Computed values

(100)-oriented monoclinic SrSnS₂ surface in P2₁/m, 4.2 Å film by HSE06 -> ionization energy 4.84 eV
Sr2GeAsSb in P-1, (100) surface, 13.5 Å film by HSE06 -> ionization energy 3.76 eV
SbSe₂, 2D sheet by LDA -> ionization energy 5.25 eV
(010)-oriented orthorhombic Zn₃S₂Te surface in Imm2, 11.9 Å film by r2SCAN -> ionization energy 5.30 eV
(110)-oriented monoclinic CsAuSe₃ surface in C2/c, 11.0 Å film by TASK -> ionization energy 5.14 eV
monoclinic Hf₄ZrS₁₀ in C2/m, 2D sheet, 2 layers by LDA -> ionization energy 6.53 eV
Cs2GeCl5Br in I4mm, (100) surface, 7.3 Å film by HSE06 -> ionization energy 7.54 eV
monoclinic PbSnS₂ in P2₁/c, 2D sheet, 1 layer by r2SCAN+rVV10 -> ionization energy 4.71 eV
(100)-oriented tetragonal BaLaNiRuO₆ surface in I-4, 11.1 Å film by r2SCAN+rVV10 -> ionization energy 5.39 eV
(100)-oriented tetragonal Sr₂ScO₃F surface in P4/nmm, 4.0 Å film by HSE06 -> ionization energy 5.56 eV
(010)-oriented orthorhombic GaO surface in Immm, 4.0 Å film by HISS -> ionization energy 6.55 eV
Pb3S2Se in C2/c, (010) surface, 12.7 Å film by r2SCAN -> ionization energy 4.76 eV
(001)-oriented tetragonal Mg₂ZnO₃ surface in P4/nmm, 12.7 Å film by r2SCAN -> ionization energy 5.07 eV
monoclinic WMo₂S₆ in Cm, 2D sheet, 1 layer by LDA -> ionization energy 6.09 eV
(10-10)-oriented trigonal LiRhS₂ surface in P-3m1, 6.2 Å film by r2SCAN -> ionization energy 5.82 eV
HfNAt, P substituting for N in a sheet, 1 in 8 by HISS (remark: doubtful) -> ionization energy 5.76 eV
Sr2UCu2S5 in C2/m, (010) surface, 7.8 Å film by PBEsol -> ionization energy 3.83 eV
(010)-oriented orthorhombic Mg₂Cd₃Se₂Te₃ surface in Imm2, 8.9 Å film by r2SCAN -> ionization energy 5.84 eV
In4GaAs3Sb2 in R3m, (11-20) surface, 8.7 Å film by PBEsol -> ionization energy 4.77 eV
(010)-oriented orthorhombic InAl₄As₃Sb₂ surface in Imm2, 8.4 Å film by mTASK -> ionization energy 5.15 eV
(100)-oriented tetragonal PbTe₂ surface in I4/mcm, 13.8 Å film by PBEsol -> ionization energy 4.56 eV
(100)-oriented orthorhombic Cd₂OSe surface in Cmc2₁, 3.7 Å film by PBEsol -> ionization energy 5.85 eV
(110)-oriented tetragonal In₂AsBi surface in I-42d, 6.9 Å film by PBEsol+D3 -> ionization energy 4.51 eV
(100)-oriented monoclinic Sc₂V₃O₈ surface in C2/m, 14.9 Å film by r2SCAN+rVV10 -> ionization energy 1.48 eV
antifluorite Mg2Ge in Fm-3m, (110) surface, 9.0 Å film by PBEsol -> ionization energy 3.84 eV
ScGeBiTe4 in R3m, sheet, 1 layer by HSE06 (remark: doubtful) -> ionization energy 6.17 eV
monoclinic Sn₂PtS₆ in C2/m, 2D sheet, 1 layer by optB88-vdW -> ionization energy 6.62 eV
(110)-oriented tetragonal HoPO₄ surface in I4₁/amd, 9.8 Å film by HSE06 -> ionization energy 8.60 eV
rock-salt NaCl in Fm-3m, (001) surface, 11.2 Å film by r2SCAN -> ionization energy 7.05 eV; vs experiment: NaCl (Fm-3m): ionisation energy 8.54 eV (photoelectric threshold)
(010)-oriented monoclinic Cd₄HgS₄Se surface in Cm, 8.3 Å film by PBEsol -> ionization energy 5.84 eV
(010)-oriented orthorhombic MgZnSe₂ surface in Pna2₁, 8.2 Å film by GAM -> ionization energy 5.99 eV
PbO₂, (110) slab, about 9 Å thick, with S for the outermost O by PBEsol -> ionization energy 6.63 eV